Simulation summary

We ran PET-OMAD-S (machine-learned potential) on Hf<sub>2</sub>SSe<sub>2</sub>Te in #156 (P3m1-ordered, unlike-pair fraction 30%) (remark: doubtful: it includes the strain energy of another functional's geometry) and found that its energy relative to the P3m1 ordering with 20% unlike pairs is -2.092 meV/atom.
We ran HSE on CdMg<sub>2</sub>O<sub>4</sub>Zn in #156 (P3m1-ordered, unlike-pair fraction 40%) (remark: doubtful: it includes the strain energy of another functional's geometry) and found that its energy relative to the P3m1 ordering with 20% unlike pairs is -0.481 meV/atom.
When Cd4HgSe5 in P3m1 (P3m1 order with 10% unlike pairs) is calculated with MACE-MPA-0+D3(BJ) (machine-learned potential), the energy relative to the P3m1 ordering with 20% unlike pairs is 0.031 meV/atom.
When SnGe5Si2 in P3m1 (P3m1 order with 10% unlike pairs) is calculated with DFT-LDA (remark: doubtful: it includes the strain energy of another functional's geometry), the energy relative to the P3m1 ordering with 20% unlike pairs is 0.044 meV/atom.
When Ge<sub>2</sub>SbTe<sub>5</sub>Y in #156 (P3m1-ordered, unlike-pair fraction 30%) is calculated with rVV10, the energy relative to the P3m1 ordering with 20% unlike pairs is 22.92 meV/atom.
We ran PET-MAD-S 1.6 (machine-learned potential) on BGa<sub>2</sub>InP<sub>4</sub> in #156 (P3m1-ordered, unlike-pair fraction 30%) and found that its energy relative to the P3m1 ordering with 20% unlike pairs is -0.846 meV/atom.
When S<sub>2</sub>SeTeZn<sub>4</sub> in #156 (P3m1-ordered, unlike-pair fraction 30%) is calculated with GGA-PBE (remark: doubtful: it includes the strain energy of another functional's geometry), the energy relative to the P3m1 ordering with 20% unlike pairs is 0.204 meV/atom.
We ran GFN1-xTB (tight binding) on In4PAs2Sb in P3m1 (P3m1 order with 40% unlike pairs) and found that its energy relative to the P3m1 ordering with 20% unlike pairs is 2.041 meV/atom.
We ran Stillinger-Weber (force field) on CdHgZn2Se4 in P3m1 (P3m1 order with 30% unlike pairs) and found that its energy relative to the P3m1 ordering with 20% unlike pairs is -0.007 meV/atom.
When C<sub>5</sub>Mo<sub>2</sub>TaW<sub>2</sub> in #156 (P3m1-ordered, unlike-pair fraction 7%) is calculated with r²SCAN (remark: doubtful: it includes the strain energy of another functional's geometry), the energy relative to the P3m1 ordering with 20% unlike pairs is -0.599 meV/atom.
We ran DFT-LDA on SeTe<sub>3</sub>W<sub>2</sub> in #164 (P-3m1-ordered, unlike-pair fraction 20%) (remark: doubtful: it includes the strain energy of another functional's geometry) and found that its energy relative to the P3m1 ordering with 20% unlike pairs is 1.284 meV/atom.
When Hg<sub>4</sub>S<sub>2</sub>SeTe in #156 (P3m1-ordered, unlike-pair fraction 30%) is calculated with PET-OMat-S+D3(BJ) (machine-learned potential), the energy relative to the P3m1 ordering with 20% unlike pairs is -0.788 meV/atom.
When Ge<sub>2</sub>PbSnTe<sub>5</sub> in #156 (P3m1-ordered, unlike-pair fraction 10%) is calculated with GGA-PBE (remark: doubtful: it includes the strain energy of another functional's geometry), the energy relative to the P3m1 ordering with 20% unlike pairs is 6.504 meV/atom.
When Pt<sub>5</sub>S<sub>7</sub>Se<sub>3</sub> in #156 (P3m1-ordered, unlike-pair fraction 10%) is calculated with GGA-PBE (remark: doubtful: it includes the strain energy of another functional's geometry), the energy relative to the P3m1 ordering with 20% unlike pairs is -0.535 meV/atom.
We ran WC on C<sub>4</sub>MoSi<sub>2</sub>W in #156 (P3m1-ordered, unlike-pair fraction 30%) (remark: doubtful: it includes the strain energy of another functional's geometry) and found that its energy relative to the P3m1 ordering with 20% unlike pairs is 60.23 meV/atom.
When In2GaAlP4 in No. 156 (40% unlike-species pairs, P3m1 ordering) is calculated with PET-OMAD-S (machine-learned potential), the energy relative to the P3m1 ordering with 20% unlike pairs is -1.812 meV/atom.